Computed values

ωB97X-D3(BJ) gives the activated complex in the gas-phase protolytic reaction between Ta(NH2)3I2 and NH3 that yields Ta(NH2)4I and HI (singlet pathway) a forming H–I bond length of 1.70 Å and a Mayer bond order of the forming H-I bond of 0.79.

ωB97X-D3(BJ) predicts that the transition state of the gas-phase protolysis MoO2I2 + (CH3)3CNH2 → MoO2((CH3)3CNH)I + HI (singlet pathway) has a forming H–I bond length of 1.86 Å and a Mayer bond order of the forming H-I bond of 0.72.